BaInP (P63/mmc); LDA; min. optical phonon freq. at Γ (imag. as negative): -67.33 1/cm
Mg4Ta2Pd3Ir3 (P4/mmm); r²SCAN; bulk modulus K: 140 GPa
ordered ZnSn$_{0.5}$Ge$_{0.5}$As$_{2}$ (C2); sX-LDA; calculated VBM–CBM gap: 0.67 eV
lithium persulfide (Fm-3m); PET-OMat-S (machine-learned potential); volume: 16.1 Å³ per atom
Cu$_{4}$Si (I4/m), uniaxially strained by -0.5% along [110]; r²SCAN; calculated VBM–CBM gap: 0.00 eV
MgMn$_{4}$SeTe$_{4}$ (R3m); PET-OMat-S+D3(BJ) (machine-learned potential) (remark: without LO-TO splitting); highest phonon wavenumber at q = 0 (without LO–TO splitting): 280 1/cm
tantalum diselenide (P-6m2), +3.6% [1-100]/[0001] shear strain; r2SCAN-L; density of states N(E) averaged over approximately E$_{F}$ ± 0.4 eV: 0.664 states/eV per atom
WC-type molybdenum monocarbide, under biaxial strain of +0.75% in the (0001) plane; HSE06; density of states N(E) averaged over approximately E$_{F}$ ± 0.2 eV: 0.161 states/eV per atom; Fermi velocity averaged over the Fermi surface: 6.214 10⁵ m/s
Sn3Si6C (Imm2); PET-OMAD-S (machine-learned potential); bulk modulus K: 78 GPa
LuOF (R-3m); PBEsol; theoretical density: 9.471 g/cc; average nearest-neighbor distance ⟨d$_{NN}$⟩: 2.266 angstrom; a: 3.709 angstrom; lattice parameter c: 18.54 angstrom; average nearest-neighbor distance at the 8-coordinate Lu site: 2.296 angstrom; vs lab value: a = 3.718, c = 18.52 Å (rhombohedral, hexagonal axes)
BaAl2HfO6 (P4/mmm); SevenNet-0 (machine-learned potential); E$_{form}$: -2.88 eV atom⁻¹
LiSe$_{2}$Ti (P-3m1), under 4 GPa; PBEsol; elastic stiffness constant C$_{13}$: 47.29 GPa; elastic stiffness constant C$_{33}$: 119.1 GPa; elastic stiffness constant C$_{44}$: 58.31 GPa; polycrystalline Poisson's ratio ν (Hill average): 0.227; polycrystalline longitudinal sound velocity: 5.263 km s⁻¹; S-wave velocity of the polycrystalline material: 3.126 km s⁻¹
MgMnCu4Zn2 (P4/mmm); r²SCAN; E$_{form}$: -0.09 eV atom⁻¹
LaFCl2 (R3m); rev-vdW-DF2; calculated VBM–CBM gap: 4.31 eV
Mg2CdZnO4 (P3m1), -1.2% biaxial strain in the (0001) plane; PET-MAD-S 1.6 (machine-learned potential); volume: 12.7 Å³ per atom
ordered Cs$_{0.25}$Rb$_{0.25}$Li$_{0.5}$Br (Imm2); PBEsol; average electron effective mass: 0.37 mₑ